Simulation summary

Within PBE+D3, Zn3HgS4 (space group P-43m) is found to have an energy of mixing from HgS and ZnS in the F-43m structure of 17.57 meV/atom.